Simulation summary

Compound  Method  Remark  Reaction energy E_rxn, non-interacting separate adsorbates [eV]
decomposition of surface-bound BH3 to surface-bound BH2 and hydrogen adatom on Ru(0001)  rev-vdW-DF2  not checked against measurements  0.08
SiN_ads → N_ads + Si_ads on the (321) surface of molybdenum  optB88-vdW//rev-vdW-DF2  not checked against measurements  -0.44